DFT results

1. tetragonal CCr2Si2Y [P4/mmm, tetragonal]: r2SCAN meta-GGA energy of formation -0.45 eV/atom
2. orthorhombic Br2Hg2RbSb [Amm2, orthorhombic]: r²SCAN+rVV10 energy of formation -0.74 eV/atom
3. cubic Ag2O9Os3 [Im-3, cubic]: r2SCAN meta-GGA energy of formation -0.83 eV/atom
4. orthorhombic BrGeI [Pmmn, orthorhombic]: r²SCAN+D4 energy of formation -0.39 eV/atom
5. tetragonal Al2Au2La [I4/mmm, tetragonal]: DFT (PBEsol) energy of formation -0.77 eV/atom
6. orthorhombic N3O2ScTa2 [Cmcm, orthorhombic]: r2SCAN meta-GGA energy of formation -2.23 eV/atom
7. tetragonal NbO10PV2 [P4/n, tetragonal]: r²SCAN+rVV10 energy of formation -2.61 eV/atom
8. rhombohedral CKNO [R-3m, rhombohedral]: r2SCAN meta-GGA energy of formation -1.06 eV/atom
9. marcasite-type RuP2 [Pnnm]: r2SCAN meta-GGA energy of formation -0.69 eV/atom
10. cubic InNi4Tm [F-43m, cubic]: r2SCAN meta-GGA energy of formation -0.41 eV/atom
11. PbGeS3 [P21/c]: r2SCAN meta-GGA energy of formation -0.48 eV/atom
12. orthorhombic C2NbO4 [Amm2, orthorhombic]: r²SCAN+rVV10 energy of formation -1.62 eV/atom
13. orthorhombic BNV3 [Cmcm, orthorhombic]: r2SCAN meta-GGA energy of formation -1.00 eV/atom
14. cubic SbTc2Ti [Fm-3m, cubic]: r2SCAN meta-GGA energy of formation -0.41 eV/atom
15. triclinic AsF33Rb12Zr6 [P1, triclinic]: r2SCAN meta-GGA energy of formation -3.52 eV/atom
16. Ag2HgTeI2 [Cmc21]: HSE06+D3 energy of formation -0.24 eV/atom